First-principles data

* HfPo (P6$_3$/mmc): EV93 density of states within about 0.4 eV of the Fermi energy 0.441 states/eV per atom
* CuRh$_2$O$_4$ (I4$_1$/amd), Se$_{O}$ defect, 1 in 16: BEEF-vdW density of states within about 0.4 eV of the Fermi energy 0.847 states/eV per atom, spin polarization near E$_F$ -16.36 %, total magnetic moment per cell 2.709 Bohr magnetons, largest local magnetic moment (spin contribution) 0.258 Bohr magnetons
* Mg3ZrCu4 (R-3m), neutral Mg vacancy (8-fold site), 32-atom cell: HSE density of states within about 0.4 eV of the Fermi energy 0.394 states/eV per atom
* Mo (Im-3m), Na substituting for Mo, 1 in 32: BEEF-vdW (remark: doubtful) density of states within about 0.4 eV of the Fermi energy 0.625 states/eV per atom
* Ba$_2$MgAg$_2$ (P4/mbm), Al$_{Mg}$ defect, 1 in 6: GGA-PBEsol density of states within about 0.4 eV of the Fermi energy 0.699 states/eV per atom
* Ti$_3$Pd$_5$ (P4/mmm), Zr$_{Ti}$ defect (next to 9 Pd and 5 Ti), 1 in 12: HSE density of states within about 0.4 eV of the Fermi energy 0.462 states/eV per atom
* Mg$_3$Y$_2$ (P4/mmm), Va$_{Mg}$[0] defect (site 3 of 4), 40-atom cell: GGA-PBEsol density of states within about 0.4 eV of the Fermi energy 0.890 states/eV per atom
* FeCo$_2$Ga (P4/mmm), Co$_{Fe}$[0] defect, 32-atom cell: GGA-PBEsol density of states within about 0.4 eV of the Fermi energy 0.694 states/eV per atom, spin polarization near E$_F$ -23.75 %, total magnetic moment per cell 37.81 Bohr magnetons, largest local magnetic moment (spin contribution) 2.747 Bohr magnetons
* La2Pt4ZnGa3 (P-4m2), neutral Ga vacancy (5-fold site), 30-atom cell: GGA-PBEsol density of states within about 0.4 eV of the Fermi energy 0.599 states/eV per atom
* PdAl (P2$_1$3), Mg$_{Al}$ defect, 1 in 16: TM density of states within about 0.4 eV of the Fermi energy 0.305 states/eV per atom
* ordered Hf$_{0.25}$Ti$_{0.75}$N (I4/mmm), Va$_{N}$[0] defect (next to 2 Hf and 4 Ti), 32-atom cell: GGA-PBEsol density of states within about 0.4 eV of the Fermi energy 0.421 states/eV per atom
* PtNi$_2$Cu$_3$Al$_6$ (P4mm), Pd$_{Ni}$ defect (site 1 of 2), 1 in 8: HISS density of states within about 0.4 eV of the Fermi energy 0.180 states/eV per atom